DFT results

Calculations on rutile TiO2 with 1 Al for Ti and 1 F for O in 8 formula units (lowest arrangement found, (101) film clamped to the lattice of MoO2, space group P1) with r2SCAN+rVV10 (remark: not checked against measurements; for one orientation of the dopants) yield a normalized projection of the VBM onto O atoms of 0.93, a normalized projection of the VBM onto Ti atoms of 0.06, a Ti character of the CBM of 0.93 and an O character of the CBM of 0.07.